DFT results

| formula | symmetry | case | functional | remark | result |
|---|---|---|---|---|---|
| gas-phase PH3⁺ formation via e⁻ + Pt(CO)3(PH3) → Pt(CO)3 + PH3⁺ + 2e⁻ | - | - | PBE0-D3(BJ)//ωB97X-D3(BJ) | not checked against measurements | thermochemical threshold energy at 0 K 10.47 eV |
| aqueous cleavage of the Si-Si bond of Si(OH)-Si under the dimer of a nine-atom cage cut from Si(100) and capped with H (a cluster model of silicon) by water | - | 3 additional explicit water molecules, pure water, associative pathway, not the lowest one found | PBE0-D3(BJ)/SMD//B3LYP-D4 | this method missed its lab check | Gibbs energy barrier at 25 °C (largest rise from the reactants or any minimum reached first) 88.9 kJ/mol |
| α-cristobalite SiO2(101) with 4.9 Si-CH3 per nm² | - | - | r2SCAN+rVV10 | a thin slab's edges, which may be those of its other face | valence band maximum relative to the vacuum level -7.33 eV |
| gas-phase reaction SiCl3(CH2CH2CH3) + B(OH)(OSiH3)2 → SiCl2(CH2CH2CH3)(OB(OSiH3)2) + HCl | - | second reactant: a molecular model of boron's hydroxyl; surface modeled: silica | PW6B95-D3(BJ)//ωB97X-D3(BJ) | not checked against measurements; part of the path wasn't followed, so the barrier may be higher | activation enthalpy at 298 K (from separated reactants, singlet path) 89.1 kJ/mol |
| Hf0.5Zr0.5O2:Ca (Pca2₁, 3.12% cation-site substitution, 1.56% of O sites vacant for charge balance) | - | (001) film, in-plane biaxial strain -3%, a single quasi-random Zr16Hf15CaO63 configuration, best (lowest) unconstrained path found for reversing P in 32 f.u. | r2SCAN+rVV10 | not checked against measurements; the path passes a structure below both polar states | switching barrier 26.1 meV per formula unit |
| an isolated pair of neutral Mg and Nb atoms | - | lowest electronic state found, relative to the separate atoms | scalar-relativistic MP2 | not checked against measurements | interaction energy (0.9 Å apart) 141.9 eV; interaction energy (1 Å apart) 97.43 eV; interaction energy (1.1 Å apart) 66.06 eV; interaction energy (1.2 Å apart) 44.36 eV; interaction energy (1.3 Å apart) 29.90 eV; interaction energy (1.4 Å apart) 20.36 eV |
| non-crystalline InGaZnO4 | - | O atom (bonded to 1 In and 2 Ga; 2.97 Å from the defect) (the higher in coupling of 2 such) at an O vacancy holding one H (charge +1; as H on metal; the missing O was bonded to 2 In and 1 Ga; nearest metals Ga at 1.8 Å, In at 2.2 Å, In at 3.0 Å, Ga at 3.7 Å and Ga at 3.7 Å) | HSE06 on r2SCAN geometries | such values missed their lab check; a learned potential made the glass | quadrupole coupling C_Q of ¹⁷O 6.27 MHz |
| Si(111), with one H on each top Si atom | - | etch step (*Si)2Si(OH)2 + H2O(g) → (*Si)Si(OH)3 + *SiH (H2O breaking the Si-Si back bond; once the site has reacted with 1 H2O), 1.15 nm² cell | transition-state theory on RPBE//r2SCAN+rVV10 | r2SCAN+rVV10 missed its lab check on barriers | log10 of the rate of crossing the barrier in s⁻¹ (from the gas at 1 Torr, per free site, 25 °C) -21.5; log10 of the rate of crossing the barrier in s⁻¹ (from the gas at 1 Torr, per free site, 250 °C) -11.8; log10 of the rate of crossing the barrier in s⁻¹ (from the gas at 1 Torr, per free site, 600 °C) -6.5; log10 of the rate constant of crossing the barrier in s⁻¹ (from the adsorbed state, 25 °C) -14.3; log10 of the rate constant of crossing the barrier in s⁻¹ (from the adsorbed state, 250 °C) -3.3 |
| Pd2Si | P-62m | - | TASK | not checked against measurements | ballistic conductance per area (across the (0001) plane) 0.482 ×10¹⁵ S/m²; ballistic conductance per area (across the (10-10) plane) 0.363 ×10¹⁵ S/m²; ballistic conductance per area (across the (11-20) plane) 0.372 ×10¹⁵ S/m²; ballistic conductance per area (across the (10-11) plane) 0.445 ×10¹⁵ S/m²; ballistic conductance per area (mean over all planes) 0.405 ×10¹⁵ S/m² |
| adsorbate-free Si0.75Ge0.25(001)-(2×1) | - | reaction SiH3CH3(g) → SiH2CH3* + H* (dissociative adsorption) at the two atoms of one dimer (bare Si and bare Si), 2.41 nm² surface cell | transition-state theory on HSE06-D3(BJ)//r2SCAN+rVV10 | r2SCAN+rVV10 missed its lab check on barriers; one random arrangement of the alloy | log10 of the rate constant of crossing the barrier in s⁻¹ (from the adsorbed state, 800 °C) 10.3; log10 of the rate constant of crossing the barrier in s⁻¹ (from the adsorbed state, 1000 °C) 10.6 |
| amorphous oxide with a metal composition of In:Ga:Zn = 1:1:2 | - | O atom (bonded to 1 In, 1 Ga and 1 Zn; to 2 In and 1 Ga without the defect; 2.94 Å from the defect) at an O vacancy holding one H (charge -1; as H on metal; the missing O was bonded to 3 In and 1 Zn; nearest metals Zn at 1.9 Å, In at 2.2 Å, In at 2.6 Å, In at 3.1 Å and Zn at 3.7 Å) | DFT (r2SCAN) | such values missed their lab check; a learned potential made the glass; metals trap two of the electrons, and in HSE06 such forms are almost never as stable as charge +1; includes a lasting rearrangement of the glass | quadrupole coupling C_Q of ¹⁷O 4.61 MHz; field-gradient asymmetry η 0.41 |
| an intermediate of the gas-phase ligand exchange TaF5 + AlI3 → TaF4I + AlFI2 | - | singlet, with both the old and the new bonds | ωB97X-D3(BJ) | - | Al-F distance (bond that the reaction forms) 1.80 Å; Al-F Mayer bond order (bond that the reaction forms) 0.62 |